Computed values

Sc₃C₂Sb (space group P6₃/mmc), neutral C vacancy (V_C), 36-site supercell by r2SCAN+rVV10 => mean density of states in a window of roughly ±0.4 eV centred on EF 0.356 states/eV per atom
Hf₅Te₄(101) surface (space group I4/m), 14.1 Å slab by MACE-MPA-0 (machine-learned potential) => surface energy per unit area 1.06 J/m^2